DFT results

DFT (PBEsol) run on MnOF2(010) slab (P2_1/c), d_slab = 7.4 Å finished: electron work function = 5.89 eV
HSE06 hybrid DFT run on Sr3Bi2O (Cmcm), (110) surface, 11.3 Å film (remark: doubtful) finished: electron work function = 2.14 eV
vdW-DF-cx run on Bi2InTe4 (R-3m), free-standing 2D crystal, 2 monolayers finished: electron work function = 4.73 eV
vdW-DF-cx run on MoTaSi(010) slab (Ima2), d_slab = 9.0 Å finished: electron work function = 3.72 eV
HSE06 hybrid DFT run on Fe3W2P(10-10) slab (P6_3/mmc), d_slab = 8.2 Å finished: electron work function = 4.64 eV
HSE06 hybrid DFT run on Ni2MgSb(110) slab (Fm-3m), d_slab = 10.8 Å finished: electron work function = 4.10 eV
HSE06 hybrid DFT run on Mg5Pt6Al (Immm), (001) surface, 18.7 Å film finished: electron work function = 4.09 eV
DFT-LDA run on GaInTe2, Pb at the In position in a sheet, sublattice concentration 1/9 (remark: doubtful) finished: electron work function = 4.72 eV
mBEEF run on Sn2CuPdLa(100) slab (P2_1/m), d_slab = 9.1 Å finished: electron work function = 4.21 eV
HSE06 hybrid DFT run on ZnScMg2(110) slab (P4mm), d_slab = 8.9 Å finished: electron work function = 3.64 eV
r2SCAN+rVV10 run on MoZrTi2Te8 (P2/m), free-standing 2D crystal, layer count 1 (remark: not the ground state) finished: electron work function = 5.02 eV
WC run on SnGaHf4N2(11-20) slab (P-6m2), d_slab = 8.0 Å finished: electron work function = 3.11 eV